RPBE//r2SCAN+rVV10 gives the etch step Br2(g) → Br (near the surface, with no covalent bond to it) + Br (on its neighbour Si), with none of the surface's bonds parted, where Br isn't free, but shares its unpaired electron with Br, 2.9 Å away (the first reaction of Br2 near the Si-Si back bond of (*Si)2(*SiBr)SiBr) on Si(100)-(2×1) slab fully Br-capped at the dimers, one Br per dimer atom (1.18 nm² cell) (remark: r2SCAN+rVV10 missed its lab check on barriers; a higher saddle may lie on the way; a lower path may exist; a spin crossing wasn't calculated; a structure isn't fully relaxed; another bond may react more easily; the saddle may be that of another motion) an E_a from the adsorbed state of 2.14 eV, a transition-state energy relative to the separated reactants of 2.26 eV, an energy barrier for the back reaction of 0.07 eV and an overall barrier (largest rise from any state to a later one) of 2.26 eV.